| Compound | System | Functional | Remark | Quadrupole coupling C_Q of ⁶⁷Zn [MHz] |
|---|---|---|---|---|
| InGaZnO4 in the amorphous phase | Zn atom (bonded to 4 O; to 5 O without the defect; 2.44 Å from the defect) at an O vacancy holding one H (charge +1; as H on metal; the missing O was bonded to 1 In, 1 Ga and 2 Zn; nearest metals Ga at 1.9 Å, Zn at 2.3 Å, Zn at 2.4 Å, In at 2.5 Å and Zn at 3.2 Å) | HSE06 on r2SCAN geometries | such values missed their lab check; a learned potential made the glass | -32.2 |